Simulation summary

Formula & Functional & Work per unit area to separate the interface into two free surfaces [J m-2] & Minimum interfacial distance [Å] & Interface dipole [eV] \\
\hline
tantalum borate (110) [I4$_{1}$/amd] with a distrontium silicide (100) [Pnma] overlayer & r2SCAN+rVV10 & 0.920 & 2.42 & -2.26 \\